Calculated properties

When the γ-line for a rigid shift of 1/3[2-1-10] on the (0001) plane of cadmium metal (Cd) (space group P63/mmc) is calculated with PBEsol on r2SCAN geometries (remark: not checked against measurements), the unstable stacking energy, atoms relaxed only perpendicular to the fault plane is 158 mJ/m².

When glide by [100] on the (001) slip plane of cobalt disilicide (CoSi2) (space group Fm-3m) (interplanar spacing at the slip plane 1.30 Å, 2% biaxial tensile strain in the slip plane) is calculated with PBEsol on r2SCAN geometries (remark: not checked against measurements), the unstable stacking energy, atoms relaxed only perpendicular to the fault plane is 1852 mJ/m².